DFT results

At the SevenNet-0 (machine-learned potential) level, Sn2GePb (Pmm2) shows a formation energy of 0.13 eV atom⁻¹.

At the GGA-PBEsol level, Al₃AuLa (I4mm) (6 GPa) (remark: without LO-TO splitting) shows an ω_max(Γ) of 382 cm-1.

According to PET-OMat-S (machine-learned potential), W2Si (Ibam) has a formation energy of -0.14 eV atom⁻¹.

According to GGA-PBE, Cr₂MgO₄ (Cmc2₁) has a length of lattice vector a of 2.916 angstrom, a cell length b of 9.396 angstrom, a c lattice constant of 9.763 angstrom, a mass density of 4.774 g/cc, a mean nearest-neighbour distance of 1.994 angstrom and a min. O–1NN distance of 1.967 angstrom. When Cr2MgO4 (spinel, Fd-3m) is measured, the density is 4.39 g/cm³ (specific gravity).

According to LDA, Co4PtGe (P-6m2) has a net magnetic moment μ of 0.89 Bohr magnetons per atom.

At the PET-OMAD-S (machine-learned potential) level, TaTiSi4 (Amm2) shows an average volume per atom of 14.2 Å³ per atom.

At the rSCAN level, ScHf2TaO8 (I-4) shows an effective mass of electrons of 1.76 m_0.

According to GGA-PBEsol, a two-dimensional crystal of Mo₃S₅Te (in-plane εxx = εyy = +1%) has a mean nearest-neighbour distance of 2.432 angstrom, a thickness excluding van der Waals radii of 3.474 angstrom, a min. Te–1NN distance of 2.703 angstrom and a distance from tellurium to the furthest atom in its first coordination sphere of 2.703 angstrom.

According to MACE-MPA-0 (machine-learned potential), Mo₅WC₆ (Amm2) has a formation energy of -0.09 eV atom⁻¹.

At the r²SCAN level, Co₄MnLi₅O₁₀ (C2/m) shows a largest single-site spin moment (m_max) of 3.660 μ_B.

At the GGA-PBEsol level, Ag5Ge2 (R-3m) (+1% biaxial strain in the (10-10) plane) shows an εzz (z normal to the (101̄0) plane) of -1.332 %.

At the HSE06 level, AlInSb₂ (P3m1) (+1% biaxial strain parallel to (0001), zero out-of-plane strain) shows a computed electronic band gap of 0.92 eV.

At the LAK level, InKOSe (Pmm2) (+2.4% uniaxial deformation along [100], cell otherwise fixed) shows a density of states N(E) averaged over approximately EF ± 0.2 eV of 0.058 states/eV per atom.

At the r²SCAN level, HgZnSTe (Pmm2) (strained +4.5% in shear between [100] and [001]) shows a wavenumber of the lowest-lying optical phonon at the Brillouin zone centre (negative if imaginary) of 31.89 cm-1.

At the WC level, PtLi₂ (P6/mmm) shows a density of states N(E) averaged over approximately EF ± 0.2 eV of 0.234 states/eV per atom and an average electron speed at the Fermi level of 8.045 10⁵ m/s.

According to LDA, HfTiO4 (Pmn21) (+3.38% shear strain between [001] and [010]) has a strain energy Es of 0.781 meV/atom and a shear stress τ of 0.450 GPa.

According to r²SCAN, TcW₃ (Pm3̄n) has an average volume per atom of 15.5 Å³ per atom.

According to SevenNet-l3i5 (machine-learned potential), wurtzite AlSb ((112̄0) in-plane biaxial strain of +1%) has a strain energy Es of 1.413 meV/atom and an average in-plane normal stress (+ tensile, − compressive) of 0.739 GPa.

According to r2SCAN+rVV10, SnTiSe₄ (P3m1) (remark: without LO-TO splitting) has an ω_max(Γ) of 280 cm-1.

At the GGA-PBE level, Mg₂NF (P3̄m1) shows a formation energy of -1.56 eV atom⁻¹.

At the vdW-DF-C09 level, Zr4WC5 (R-3m) shows an average volume per atom of 12.2 Å³ per atom.

According to PET-OMat-S (machine-learned potential), GeSi₇C₈ (P3m1) has a formation energy of -0.17 eV atom⁻¹.

At the PET-OMat-S (machine-learned potential) level, HfCr₂CN₂ (I4/mmm) (remark: not the ground state) shows an average volume per atom of 10.4 Å³ per atom.

According to GGA-PBE, YMn6Sn4Ge2 (P6/mmm) has a formation energy of -0.23 eV atom⁻¹.

According to LDA, ScGaO₃ (C2/m) has an average volume per atom of 10.7 Å³ per atom.

According to GGA-PBE, CrMo₃N₄ (P6̄m2) ((0001) in-plane biaxial strain of -0.8%) has an average volume per atom of 9.5 Å³ per atom.

At the WC level, a two-dimensional crystal of W₂SSe₃ (remark: doubtful) shows an ionization potential (IP) of 5.43 eV.

According to GGA-PBEsol, Co₄NbTi (Pmma) ((010) in-plane biaxial strain of +1.6%) has a length of lattice vector a of 4.743 angstrom, a cell length b of 4.614 angstrom, a c lattice constant of 6.708 angstrom, a mass density of 8.519 g/cc, a mean nearest-neighbour distance of 2.459 angstrom and a distance from niobium to the furthest atom in its first coordination sphere of 2.928 angstrom.

According to PET-OMat-S (machine-learned potential), AuNaBr₂ (R3̄m) (1 GPa) has an average volume per atom of 25.3 Å³ per atom.

At the HSEsol level, Zr₂HfO₆ (P3̄m1) shows a computed electronic band gap of 4.95 eV.

According to PBE+D3(BJ), VZrS2Se2 (P-3m1) (+3% biaxial strain in the (0001) plane, other dimensions held) has a density of states N(E) averaged over approximately EF ± 0.2 eV of 0.519 states/eV per atom, a spin polarization near the Fermi level of 76.96 %, a largest single-site spin moment (m_max) of 1.280 μ_B, a strain energy Es of 14.72 meV/atom and an average in-plane normal stress (+ tensile, − compressive) of 3.693 GPa.

At the GGA-PBEsol level, ReSnSe₄ (P2/m) (remark: doubtful: the run may have ended in a false, metastable or unconverged electronic or spin state) shows a net magnetic moment μ of 0.13 Bohr magnetons per atom.